## elementary step SiCl₄* → SiCl₃* + Cl* on the Si termination of tetragonal MoSi₂(112) at 7.3 nm⁻² N precoverage, 1.24 nm² surface supercell
harmonic transition-state theory on r2SCAN+rVV10//rev-vdW-DF2 results
remark: the same calculation in rev-vdW-DF2 missed its lab check on clean surfaces' barriers; the surface itself rearranges; the layer has a lower arrangement that the search missed; may include a further rebuilding of the surface
log10 of the forward rate constant in s⁻¹ at 200 °C: 2.3
log10 of the forward rate constant in s⁻¹ at 300 °C: 4.0
log10 of the forward rate constant in s⁻¹ at 400 °C: 5.3

## the reaction CHC* → CH* + C* on Ru(10-15)
harmonic transition-state theory on r2SCAN+rVV10//rev-vdW-DF2 results
remark: the same calculation in rev-vdW-DF2 missed its lab check on barriers
log10 of the forward rate constant in s⁻¹ at 200 °C: -1.0
log10 of the forward rate constant in s⁻¹ at 300 °C: 1.4
log10 of the forward rate constant in s⁻¹ at 400 °C: 3.1
common logarithm of the rate constant of the back reaction in s⁻¹ per site, at 300 °C and unit coverages: 1.5

## formation of Hhfac* and OOH* from hfac* and H₂O₂* on Ir(111), Hhfac: hexafluoroacetylacetone (enol), hfac: hexafluoroacetylacetonate
harmonic transition-state theory on optB88-vdW//rev-vdW-DF2 results
remark: the same calculation in rev-vdW-DF2 missed its lab check on barriers; a lower minimum lies just before the saddle
log10 of the forward reaction rate per site in s⁻¹ at unit coverages and 200 °C: 13.0
log10 of the forward reaction rate per site in s⁻¹ at unit coverages and 300 °C: 13.1
log10 of the forward reaction rate per site in s⁻¹ at unit coverages and 400 °C: 13.1

## the reaction CpH* → (Cp)* + H* on Rh(111)
harmonic transition-state theory on optB88-vdW//rev-vdW-DF2 results
remark: the same calculation in rev-vdW-DF2 missed its lab check on barriers
log10 of the forward rate constant in s⁻¹ at 200 °C: 10.1
log10 of the forward rate constant in s⁻¹ at 300 °C: 10.7
log10 of the forward rate constant in s⁻¹ at 400 °C: 11.1
common logarithm of the rate constant of the back reaction in s⁻¹ per site, at 300 °C and unit coverages: 4.9
log10 of the probability of reaction per surface impingement from the gas at 300 °C: 0.0

## conversion of Ta(CH₃)(NH₂)Cl₂* + H* to Ta(NH₂)Cl₂* + CH₄* on the N termination of ε-TaN(101̄1)
harmonic transition-state theory on rev-vdW-DF2 results
remark: this method missed its lab check on barriers; a lower path, on which other bonds change too, may exist; a much lower path may exist
log10 of the forward reaction rate per site in s⁻¹ at unit coverages and 200 °C: -5.5
log10 of the forward reaction rate per site in s⁻¹ at unit coverages and 300 °C: -2.1
log10 of the forward reaction rate per site in s⁻¹ at unit coverages and 400 °C: 0.3
common logarithm of the rate constant of the back reaction in s⁻¹ per site, at 300 °C and unit coverages: 1.0

## N₂H₄* → NH₂NH* + H* on Mo(321)
harmonic transition-state theory on rev-vdW-DF2 results
remark: this method missed its lab check on barriers
log10 of the forward rate constant in s⁻¹ at 200 °C: 8.3
log10 of the forward rate constant in s⁻¹ at 300 °C: 9.1
log10 of the forward rate constant in s⁻¹ at 400 °C: 9.6
common logarithm of the rate constant of the back reaction in s⁻¹ per site, at 300 °C and unit coverages: -1.5
log10 of the probability of reaction per surface impingement from the gas at 300 °C: 0.0

## elementary step SiH₂I* → SiH₂* + I* on the Si-terminated (210) surface of TiSi (cell with b < c < a)
harmonic transition-state theory on optB88-vdW//rev-vdW-DF2 results
remark: the same calculation in rev-vdW-DF2 missed its lab check on barriers; the saddle has no imaginary mode on a rigid slab
log10 of the forward rate constant in s⁻¹ at 200 °C: 11.4
log10 of the forward rate constant in s⁻¹ at 300 °C: 11.5
log10 of the forward rate constant in s⁻¹ at 400 °C: 11.6
common logarithm of the rate constant of the back reaction in s⁻¹ per site, at 300 °C and unit coverages: 11.2

## the reaction CH3CCHCCH* → CH3CCHC* + CH* on Ni/Si-terminated NiSi(111)
harmonic transition-state theory on r2SCAN+rVV10//rev-vdW-DF2 results
remark: the same calculation in rev-vdW-DF2 missed its lab check on barriers
log10 of the forward rate constant in s⁻¹ at 200 °C: -4.7
log10 of the forward rate constant in s⁻¹ at 300 °C: -1.6
log10 of the forward rate constant in s⁻¹ at 400 °C: 0.7
common logarithm of the rate constant of the back reaction in s⁻¹ per site, at 300 °C and unit coverages: 0.1

## H₂* + O* → OH* + H* on tetragonal WSi₂ (112), Si-terminated surface
harmonic transition-state theory on RPBE//rev-vdW-DF2 results
remark: the surface itself rearranges
log10 of the forward reaction rate per site in s⁻¹ at unit coverages and 200 °C: 0.9
log10 of the forward reaction rate per site in s⁻¹ at unit coverages and 300 °C: 2.3
log10 of the forward reaction rate per site in s⁻¹ at unit coverages and 400 °C: 3.3
common logarithm of the rate constant of the back reaction in s⁻¹ per site, at 300 °C and unit coverages: -3.8

## AlBrCl₂* -> AlBrCl* + Cl* on γ-TiAl(110) with Al termination
harmonic transition-state theory on RPBE//rev-vdW-DF2 results
log10 of the forward rate constant in s⁻¹ at 200 °C: 10.6
log10 of the forward rate constant in s⁻¹ at 300 °C: 11.0
log10 of the forward rate constant in s⁻¹ at 400 °C: 11.3
common logarithm of the rate constant of the back reaction in s⁻¹ per site, at 300 °C and unit coverages: 11.3
log10 of the probability of reaction per surface impingement from the gas at 300 °C: 0.0

## AlH(CH₃)Cl* fragmentation step giving AlHCl* + CH₃* on a CoAl(110) slab with an Al/Co mixed termination
harmonic transition-state theory on RPBE//rev-vdW-DF2 results
remark: no saddle, as the path falls straight to the products
log10 of the forward rate constant in s⁻¹ at 200 °C: 8.7
log10 of the forward rate constant in s⁻¹ at 300 °C: 9.3
log10 of the forward rate constant in s⁻¹ at 400 °C: 9.7
common logarithm of the rate constant of the back reaction in s⁻¹ per site, at 300 °C and unit coverages: 8.5
log10 of the probability of reaction per surface impingement from the gas at 300 °C: 0.0

## the reaction Ti(CH3C(CH2)CH3)Br3* → TiBr3* + CH3C(CH2)CH3* on Al-terminated Al3Ti(110)
harmonic transition-state theory on RPBE//rev-vdW-DF2 results
log10 of the forward rate constant in s⁻¹ at 200 °C: 9.2
log10 of the forward rate constant in s⁻¹ at 300 °C: 9.9
log10 of the forward rate constant in s⁻¹ at 400 °C: 10.4